DFT results

BaNi₂PbSi (I4mm) was studied in MACE-MPA-0 (machine-learned potential), where its lowest q = 0 optical phonon frequency ν_opt (minus sign if imaginary) equals -34.25 cm^-1.
Within r²SCAN+D3(BJ), La₃Si₂N₃O₄ (I4̄m2) is found to have a me* of 0.51 m0.
Within rev-vdW-DF2, ZnGeO₂ (C2/m) (pressurized to 6 GPa) is found to have a length of lattice vector a of 4.353 angstrom, a lattice parameter b of 4.226 angstrom, a unit-cell parameter c of 9.798 angstrom, a calculated density of 6.272 g/cm3, a mean NN distance of 2.032 angstrom and a minimum distance from Zn to its nearest neighbors of 2.092 angstrom.
MgSnO2 (P4mm) was studied in PBE+D3(BJ), where its calculated density equals 4.251 g/cm3, its mean NN distance equals 2.055 angstrom, its length of lattice vector a equals 3.865 angstrom and its avg. NN distance at the Mg site (4 neighbors) equals 2.001 angstrom.
Within rigid-ion Morse (force field), Cu2O (Pn-3m) (+2.25% shear strain between [001] and [110]) is found to have an energy relative to the unstrained structure of 0.405 meV atom⁻¹ and a shear component of the stress tensor of 0.436 GPa.
Within DFT-PBE, MgZnHf₂O₆ (R3) is found to have a me* of 0.43 m0.
Within MACE-MPA-0 (machine-learned potential), SnTe (Pnma) (remark: doubtful: it includes the strain energy of another functional's geometry) is found to have an E_f of -0.28 eV per atom. In the lab, SnTe (cubic, Fm-3m) shows a formation enthalpy of -61.1 kJ/mol.
Within GFN1-xTB (tight binding), Sn₂Si₃ (Imm2) (under biaxial strain of +0.5% in the (100) plane) is found to have a volume of 25.9 A^3/atom.
MgZrO₃ (Cm) (-3.6% (001) biaxial strain, out-of-plane dimension fixed) was studied in GLLB-SC, where its reciprocal of the direction-averaged inverse hole effective mass equals 1.651 m0.
Within DFT-PBEsol, NbW (R-3m) is found to have a volume of 17.0 A^3/atom.
Within MACE-MPA-0 (machine-learned potential), B₂NAs (P4̄m2) (remark: doubtful: it relaxed to a cell whose proportions differ from the given one's by over 8%) is found to have a lowest q = 0 optical phonon frequency ν_opt (minus sign if imaginary) of 313.4 cm^-1.
Within DFT-PBE, TiSiO₄ (Cmmm) is found to have a lowest q = 0 optical phonon frequency ν_opt (minus sign if imaginary) of 26.66 cm^-1.